Simulation summary

LDA run on Ruddlesden-Popper Sr4Ti3O10 with 1 Ca for Sr in 2 formula units, stress-free, space group P1, the ideal Ruddlesden-Popper cell's axes a ≤ b (remark: not checked against measurements; the cell is polar, so this may be a frozen ferroelectric's response; includes local shifts around the defects) finished: ionic polarization from formal charges = 3.7 μC/cm²
r²SCAN+rVV10 run on anatase polymorph of TiO2 with 1 Al and 1 V incorporated substitutionally at Ti sites for every 16 formula units, minimum-energy configuration among those sampled, fully optimized, Pm symmetry, axes as in undistorted anatase, ordered a ≤ b (remark: not checked against measurements; the cell is polar, so this may be a frozen ferroelectric's response; includes local shifts around the defects) finished: ionic polarization from formal charges = 3.2 μC/cm²
LDA run on cerium-alloyed rutile TiO2 containing 1 Ce in place of Ti per 16 formula units, stress-free, space group Fmm2, the ideal rutile cell's axes a ≤ b (remark: not checked against measurements; the rutile cell can't hold a distortion that may lower it; functionals disagree on how polar it is; the cell is polar, so this may be a frozen ferroelectric's response; its symmetry isn't settled; undoped rutile TiO2 comes out much too soft; includes local shifts around the defects) finished: ionic polarization from formal charges = 3.6 μC/cm²
LDA run on perovskite SrZrO3 with 2 Er for Zr and 1 O vacancy in 8 formula units, lowest arrangement found, stress-free, space group Pm, pseudocubic axes a ≤ b ≤ c (remark: not checked against measurements; the cell is polar, so this may be a frozen ferroelectric's response; includes local shifts around the defects) finished: ionic polarization from formal charges = 3.3 μC/cm²
GGA-PBEsol run on La-doped rutile TiO2 with 2 La replacing Ti and 1 O vacancy per 16 formula units, stress-free P1 cell, most stable atomic arrangement found, axes from the ideal rutile unit cell (a ≤ b) (remark: not checked against measurements; the rutile cell is partly reconstructed; the rutile cell can't hold a distortion that may lower it; the cell is polar, so this may be a frozen ferroelectric's response; undoped rutile TiO2 comes out much too soft; includes local shifts around the defects) finished: ionic polarization from formal charges = 6.8 μC/cm²